{"formula": "Ir2NiFe", "sg": "I-4m2", "xc": "r²SCAN with spin–orbit coupling", "orbital magnetic moment of iron with spins along c [μB]": 0.095, "orbital magnetic moment of nickel with spins along c [μB]": 0.016, "orbital moment per Fe atom (M ∥ a) [μB]": 0.096, "orbital moment per Ni atom (M ∥ a) [μB]": 0.018}
{"formula": "NiCoTiSi", "sg": "F-43m", "xc": "r²SCAN with spin–orbit coupling", "Ti orbital magnetic moment (spin quantization axis along [1 −1 1]) [μB]": 0.009, "Ti orbital magnetic moment (spin quantization axis along [110]) [μB]": -0.002, "Co orbital magnetic moment (spin quantization axis along [110]) [μB]": 0.039}
{"formula": "Mn2CaB6", "sg": "Immm", "xc": "r²SCAN with spin–orbit coupling", "μ_orb of Mn (spins ∥ b) [μB]": 0.010, "orbital magnetic moment of manganese with spins along c [μB]": -0.003}
{"formula": "AgCrTi", "sg": "P4/nmm", "xc": "r²SCAN with spin–orbit coupling", "orbital magnetic moment of chromium with spins along c [μB]": -0.012, "orbital moment per Cr atom (M ∥ a) [μB]": -0.012}
{"formula": "CrIr2Pd", "sg": "R-3m", "xc": "r²SCAN with spin–orbit coupling", "orbital moment μL of Ir for spins parallel to [0.50 1 0.01] [μB]": 0.032}
{"formula": "FeInF6", "sg": "P-31c", "xc": "r²SCAN with spin–orbit coupling", "orbital magnetic moment of iron with spins along c [μB]": 0.010, "Fe orbital magnetic moment (spin quantization axis along [1 −1 0]) [μB]": 0.011}
{"formula": "GaScMnS4", "sg": "Pnma", "xc": "r²SCAN with spin–orbit coupling", "orbital magnetic moment of manganese with spins along c [μB]": 0.005, "orbital moment per Mn atom (M ∥ a) [μB]": 0.005}
{"formula": "Cr3GaMg2S8", "sg": "R-3m", "xc": "r²SCAN with spin–orbit coupling", "orbital magnetic moment of chromium with spins along c [μB]": -0.017, "orbital moment per Cr atom (M ∥ a) [μB]": -0.017}